r2SCAN meta-GGA gives In2GaAlSb3As (space group #1) (under biaxial strain of +2% in the (001) plane, other dimensions fixed) an energy relative to the unstrained structure of 8.552 meV atom⁻¹ and an average in-plane stress (σ_xx + σ_yy)/2 (tensile > 0) of 2.164 GPa. PET-OMat-S (machine-learned potential) predicts that TaNi6Sn (space group #123) (under biaxial strain of -2% in the (110) plane) has an energy relative to the unstrained structure of 10.50 meV atom⁻¹ and an average in-plane stress (σ_xx + σ_yy)/2 (tensile > 0) of -6.702 GPa. vdW-DF-cx predicts that ZnAlBO4 (space group I-4) (-1.6% biaxial strain in the (001) plane) has an energy relative to the unstrained structure of 3.044 meV atom⁻¹ and an average in-plane stress (σ_xx + σ_yy)/2 (tensile > 0) of -2.793 GPa. r2SCAN meta-GGA predicts that Rb2PdOSe (space group #44) ([010]–[001] shear strain: +1.8%) has an energy relative to the unstrained structure of 0.149 meV atom⁻¹ and a shear stress of 0.110 GPa.